First-principles data

DFT (r2SCAN) predicts that Cd1 Cu2 S4 (space group I41/a, No. 88) has a density of 4.793 g/cm³, a mean distance to the nearest neighbour of 2.290 Å, a lattice constant a of 6.717 Å, a lattice constant c of 11.30 Å and a mean distance from the S site to its 2 nearest neighbours of 2.227 Å.

DFT (LDA) predicts that ordered HgSe0.75S0.25 (space group Cc, No. 9) has an electron effective mass of 0.28 electron masses.